| Crystal | Space group | expt. | Theory | Result |
|---|---|---|---|---|
| LiCu2PdCl6 | P1 | - | r²SCAN | site-resolved magnetic moment (Pd) 0.03 μ_B |
| Na$_6$PuO$_6$ | R-3 | - | r²SCAN | site-resolved magnetic moment (Pu) 2.10 μ_B; site-resolved magnetic moment (O) -0.07 μ_B |
| SrCuNpO$_5$ | P-1 | - | r²SCAN | site-resolved magnetic moment (Cu) 0.59 μ_B |
| Hf6Co23 | Fm-3m | - | r²SCAN | site-resolved magnetic moment (Hf) -0.27 μ_B |
| O3-KCrS$_2$ | - | ordered moment 3.04 μB (for Cr, powder neutron diffraction) | r²SCAN | site-resolved magnetic moment (Cr) 2.85 μ_B; site-resolved magnetic moment (S) -0.07 μ_B |
| Ba$_2$AuF$_6$ | Cmce | - | r²SCAN | site-resolved magnetic moment (Au) 0.56 μ_B |
| YCd2 | P6/mmm | - | r²SCAN | site-resolved magnetic moment (Y) 0.12 μ_B |
| SrMnF$_6$ | R-3 | - | r²SCAN+U | site-resolved magnetic moment (Mn) 2.50 μ_B |
| CeAm2N3 | Immm | - | r²SCAN | site-resolved magnetic moment (Ce) 0.48 μ_B; site-resolved magnetic moment (Am) 5.69 μ_B |
| perovskite EuFeO$_3$ | - | - | r²SCAN+U | site-resolved magnetic moment (Eu) 5.99 μ_B |
| Li$_3$RhNp$_2$Se$_6$ | C2/m | - | r²SCAN | site-resolved magnetic moment (Rh) 0.13 μ_B; site-resolved magnetic moment (Np) 3.67 μ_B |
| LiAg$_2$F$_4$ | Fddd | - | r²SCAN | site-resolved magnetic moment (Ag) 0.31 μ_B; site-resolved magnetic moment (F) 0.09 μ_B |
| V$_2$Ni$_8$B | Immm | - | r²SCAN | site-resolved magnetic moment (V) 0.17 μ_B |
| CsMn$_2$GeCl$_8$ | P-3 | - | r²SCAN+U+rVV10 | site-resolved magnetic moment (Mn) 4.23 μ_B; site-resolved magnetic moment (Ge) -0.22 μ_B |
| Ca$_8$MgZn$_2$ | C2/m | - | r²SCAN | site-resolved magnetic moment (Zn) -0.12 μ_B |
| Ba5Y | P4/mmm | - | r²SCAN | site-resolved magnetic moment (Y) 0.39 μ_B |
| layered Na$_2$Fe(PO$_4$)F | - | - | r²SCAN+U | site-resolved magnetic moment (Fe) 3.44 μ_B |
| NbNiRhIr | Pmmm | - | r²SCAN | site-resolved magnetic moment (Nb) -0.09 μ_B; site-resolved magnetic moment (Ni) 0.48 μ_B; site-resolved magnetic moment (Rh) 0.22 μ_B; site-resolved magnetic moment (Ir) 0.17 μ_B |
| Sr$_3$FeTiO$_7$ | I4mm | - | r²SCAN+U | site-resolved magnetic moment (Fe) 3.49 μ_B |
| Co$_2$Ni$_4$Cu | R-3m | - | r²SCAN | site-resolved magnetic moment (Co) 2.00 μ_B |
| KCu$_2$MoCl$_8$ | P-1 | - | r²SCAN+U+rVV10 | site-resolved magnetic moment (Cu) -0.35 μ_B; site-resolved magnetic moment (Mo) 1.47 μ_B |
| Ba2Rh3O9 | I23 | - | r²SCAN | site-resolved magnetic moment (Rh) 0.74 μ_B |
| Ni4RuPt3 | C2/m | - | r²SCAN | site-resolved magnetic moment (Ru) 1.59 μ_B |
| FeCo4Al3 | P4/mmm | - | r²SCAN | site-resolved magnetic moment (Fe) 3.03 μ_B |